According to DFT-PBE, a (110) surface slab of CoNiAl2 (≈10 Å thick, Al → Cu substitution at the outermost Al sites) has a DOS within ~0.2 eV of E_F of 0.722 states/eV per atom, a spin polarization near the Fermi level of -21.83 % and a maximum atom-resolved spin moment of 1.225 Bohr magnetons.

According to DFT (r2SCAN), the (0 1 0) monoclinic Ta3CN2 surface (space group Cm, monoclinic) (4.4 Å thick film) has a DOS within ~0.2 eV of E_F of 0.799 states/eV per atom.

According to DFT-PBEsol, the (0 0 1) monoclinic Al2Cu surface (space group C2/m, monoclinic) (4.5 Å thick film) has a DOS within ~0.2 eV of E_F of 0.437 states/eV per atom.

According to DFT (LDA), the (1 0 0) monoclinic Ti4CN surface (space group C2/m, monoclinic) (8.9 Å thick film) has a DOS within ~0.2 eV of E_F of 0.881 states/eV per atom.

According to DFT (LDA), the (3 1 1) fcc Sn surface (8.6 Å thick film) (remark: doubtful: the cells may differ in a second way, such as a distortion that only some of them made, so their differences needn't come from the stated change) has a DOS within ~0.2 eV of E_F of 0.568 states/eV per atom.

At the DFT-PBEsol level, the (0001) surface of 4H-Ag (space group P63/mmc) (16.9 Å film) shows a DOS within ~0.2 eV of E_F of 0.281 states/eV per atom.

According to DFT-PBE, the (11-20) hexagonal Ba2ScCAs surface (space group P-6m2, hexagonal) (4.2 Å thick film) has a DOS within ~0.2 eV of E_F of 0.733 states/eV per atom.

At the DFT-PBEsol level, the (10-10) trigonal HfZr2CN2 surface (space group P-3m1, trigonal) (8.4 Å thick film) shows a DOS within ~0.2 eV of E_F of 0.341 states/eV per atom.

At the DFT (LDA) level, the (1 1 0) orthorhombic IrNiSi2 surface (space group Pmm2, orthorhombic) (4.5 Å thick film) shows a DOS within ~0.2 eV of E_F of 0.540 states/eV per atom.

According to DFT-PBEsol, a (10-10) surface slab of Nb2C (≈8 Å thick, Nb → Ta substitution at the outermost Nb sites) has a DOS within ~0.2 eV of E_F of 0.940 states/eV per atom.

According to DFT (LDA), the (0001) hexagonal Sr3CrN3 surface (space group P6_3/m, hexagonal) (13.0 Å thick film) (remark: doubtful: a reported test of magnetic order or of stability may not show what is said of it) has a DOS within ~0.2 eV of E_F of 0.250 states/eV per atom.

At the optB88-vdW level, the (11-20) hexagonal NbS surface (space group P-6m2, hexagonal) (9.8 Å thick film) shows a DOS within ~0.2 eV of E_F of 0.840 states/eV per atom.

According to DFT-PBEsol, a (100) surface slab of MgW (approximately 12 Å thick) has a DOS within ~0.2 eV of E_F of 0.795 states/eV per atom.

According to DFT-PBEsol, the (0 0 1) tetragonal PaC2 surface (space group I4/mmm, tetragonal) (15.2 Å thick film) has a DOS within ~0.2 eV of E_F of 0.945 states/eV per atom.

According to r²SCAN+D3(BJ), an atomically thin sheet of tetragonal CuSnO2 (space group P4mm, tetragonal) (2-layer stack) (remark: doubtful) has a DOS within ~0.2 eV of E_F of 0.220 states/eV per atom.

According to DFT-PBE, the (010) surface of LaAu (space group Cmcm) (22.7 Å film) has a DOS within ~0.2 eV of E_F of 0.868 states/eV per atom.

At the DFT-PBEsol level, monoclinic Ni3Sn4 (space group C2/m, monoclinic) shows a DOS within ~0.2 eV of E_F of 0.439 states/eV per atom.

At the DFT-PBEsol level, the (010) surface of PdNiSi2 (space group Pmmn) (8.2 Å film) shows a DOS within ~0.2 eV of E_F of 0.290 states/eV per atom.

According to DFT (r2SCAN), the (001) surface of simple cubic Ge (space group Pm-3m) (13.5 Å film) has a DOS within ~0.2 eV of E_F of 0.564 states/eV per atom.

According to DFT-PBEsol, the (100) surface of TiW4 (space group C2/m) (12.8 Å film) has a DOS within ~0.2 eV of E_F of 0.684 states/eV per atom.

At the DFT-PBE level, tetragonal PtBi2 (space group I4/mmm, tetragonal) shows a DOS within ~0.2 eV of E_F of 0.467 states/eV per atom, a mean magnitude of the group velocity on the Fermi surface of 7.129 10⁵ m/s, a Hill shear modulus of 14.34 GPa, a VRH Young's modulus of 39.34 GPa, a c11 of 77.93 GPa and a c12 of 57.15 GPa.

At the DFT-PBE level, the (0001) trigonal Cu2HfP2 surface (space group P-3m1, trigonal) (6.1 Å thick film) shows a DOS within ~0.2 eV of E_F of 0.193 states/eV per atom.

At the DFT-PBE level, HfMoN2 (space group P-6m2) shows a DOS within ~0.2 eV of E_F of 0.425 states/eV per atom and a mean magnitude of the group velocity on the Fermi surface of 4.785 10⁵ m/s.

According to DFT-PBEsol, the (1 0 0) FeB-type HfSi surface (10.3 Å thick film) has a DOS within ~0.2 eV of E_F of 0.466 states/eV per atom.

At the AM05 level, the (110) surface of L10 FeNi (space group P4/mmm) (3.5 Å film) shows a DOS within ~0.2 eV of E_F of 1.038 states/eV per atom, a spin polarization near the Fermi level of -61.11 % and a maximum atom-resolved spin moment of 2.873 Bohr magnetons.

At the PBE+D3(BJ) level, a sheet of HgPBr (space group Cm) (2 layers) shows a DOS within ~0.2 eV of E_F of 0.159 states/eV per atom.

At the DFT-PBE level, the (1 0 0) orthorhombic MoPtNi surface (space group Imm2, orthorhombic) (4.0 Å thick film) shows a DOS within ~0.2 eV of E_F of 1.209 states/eV per atom.

According to DFT (r2SCAN), the (1 1 0) CsCl-type PdCu surface (18.8 Å thick film) (remark: doubtful) has a DOS within ~0.2 eV of E_F of 0.592 states/eV per atom.

At the DFT (r2SCAN) level, the (0 1 0) monoclinic MgAl5 surface (space group C2/m, monoclinic) (8.8 Å thick film) shows a DOS within ~0.2 eV of E_F of 0.380 states/eV per atom.

According to DFT-PBEsol, the (0 0 1) rock-salt TiN surface (8.4 Å thick film) has a DOS within ~0.2 eV of E_F of 0.518 states/eV per atom.

At the DFT-PBEsol level, the (0 1 0) orthorhombic VMnB2 surface (space group Amm2, orthorhombic) (4.5 Å thick film) (remark: doubtful) shows a DOS within ~0.2 eV of E_F of 0.853 states/eV per atom, a spin polarization near the Fermi level of -9.43 % and a maximum atom-resolved spin moment of 2.159 Bohr magnetons.

According to rev-vdW-DF2, trigonal CrAsBr (space group P3m1, trigonal) (remark: doubtful) has a DOS within ~0.2 eV of E_F of 0.201 states/eV per atom and a spin polarization near the Fermi level of 40.49 %.